Computed values

When KBr(100) on Mg₂Sn(110) is calculated with r²SCAN+rVV10, the work of separation is 0.363 J/m², the shortest distance across is 2.76 Å and the interface dipole is -2.13 eV. We ran r²SCAN+rVV10 on I4/mmm TaNi2(001) on F-43m BAs(100) and found that its shortest distance across is 1.99 Å. When Cmcm CaSO4(010) on P21 HfZrO4(001) [ferroelectric hafnia (100)] is calculated with r²SCAN+rVV10, the work of separation is 0.821 J/m², the shortest distance across is 2.36 Å and the interface dipole is -0.522 eV. When monoclinic Cd₉O₂S₇ [P2₁, #4] is calculated with r²SCAN+rVV10, the density is 5.16 g/cm³, the energy above competing phases is 41 meV/atom and the cohesive energy is 3.04 eV/atom. We ran r²SCAN with HSE06 band edges on Sr on CdSe(0001) (remark: this method failed a lab check: a barrier's change between two contacts on one III–V crystal; this method failed a lab check: a barrier's change between two nitrides or other such compounds on Si or Ge) and found that its electron barrier is -0.515 eV and its hole barrier is 1.93 eV. We ran r²SCAN+rVV10 with HSE06 band edges on a film of tetragonal ZrO₂(100) on MgSe₂(110) and found that its valence offset (film less substrate) is -2.97 eV and its conduction offset (film less substrate) is 0.0528 eV. When I4/mmm In(110) on P42/mnm MgSb2O6(100), fit 2 is calculated with r²SCAN+rVV10, the shortest distance across is 2.19 Å and the interface dipole is -2.25 eV. When LaPd₃(100) on GaP(110) is calculated with r²SCAN+rVV10, the shortest distance across is 2.31 Å and the interface dipole is -0.133 eV. When a film of MgF₂(110) on CdCl₂(0001) is calculated with r²SCAN+rVV10 with HSE06 band edges, the valence offset (film less substrate) is -2.82 eV and the conduction offset (film less substrate) is 1.94 eV. We ran r²SCAN+rVV10 with HSE06 band edges on the Au(111)/LaInO₃(110) interface (remark: this method failed a lab check: a barrier's change between two metals on one substrate) and found that its electron barrier is 2.20 eV and its hole barrier is 2.15 eV. When LiCl(100) on Ag₂ZnSnS₄(001) is calculated with r²SCAN+rVV10, the work of separation is 0.288 J/m², the shortest distance across is 2.91 Å and the interface dipole is -0.463 eV. We ran DFT (r2SCAN) on HfNF [P21/m] and found that its energy given off on taking up solid Cu is 0.00 eV per Cu atom and its mass that the first step takes up as Cu is 0.0 %. When the TaB(010)/KO(110) interface is calculated with r²SCAN+rVV10 with HSE06 band edges (remark: this method failed a lab check: a barrier's change between two metals on one substrate), the electron barrier is 1.99 eV and the hole barrier is 2.25 eV. When Hf(0001) on Pd₃B(010) is calculated with r²SCAN+rVV10, the work of separation is 4.46 J/m², the shortest distance across is 2.64 Å and the contact potential is 0.200 eV. We ran r²SCAN+rVV10 with HSE06 band edges on a film of tetragonal PbTiO₃(100) on PbZrO₃(100) and found that its valence offset (film less substrate) is -0.0234 eV and its conduction offset (film less substrate) is -0.700 eV. We ran r²SCAN+rVV10 on Os(0001) on N-ended Ta2N(11−21) (ε-Fe2N structure) and found that its work of separation is 3.47 J/m², its work of adhesion (at most twice the metal's surface energy) is 3.47 J/m², its contact angle is 92.7 degrees and its spacing is 1.62 Å.